Simulation summary

Task: estimate the revPBE0 result for Cu2HgAl2S5 (P1) (Cm order with 37% unlike pairs) (remark: doubtful).
Answer: calculated band gap 1.12 eV

Task: estimate the PBEsol result for intermetallic AuCuGaAl (#216).
Answer: density of states within about 0.2 eV of the Fermi level 0.435 states/eV per atom and mean Fermi velocity 8.704 10⁵ m/s

Task: estimate the vdW-DF2 result for Sn2HfBr8 (C2/m) (remark: doubtful: it includes the strain energy of another functional's geometry).
Answer: energy of formation -1.40 eV/atom

Task: estimate the HSE06 result for intermetallic ZrPt2 (#71).
Answer: volume 17.3 Å³/atom

Task: estimate the PBEsol result for a two-dimensional crystal of Bi2Ge2Se5 (in-plane εxx = εyy = -0.5%) (remark: doubtful).
Answer: hole mass (harmonic mean over directions) 0.726 m_e

Q: What does r2SCAN+D3(BJ) give for AgGaP2Se6 (#163) (biaxially strained by -0.5% in the (0001) plane)?
A: The energy relative to the unstrained cell is 0.516 meV/atom and the mean in-plane stress, positive in tension is -0.651 GPa.

Q: What does HSEsol+SOC give for the nickel phosphide Ni3P2 (#115)?
A: The density of states within about 0.2 eV of the Fermi level is 0.431 states/eV per atom.

Task: estimate the HSE06 result for the cesium aluminum fluoride Cs3AlF6 (#139).
Answer: calculated smallest direct gap 7.896 eV and median energy of the optical transitions 15.62 eV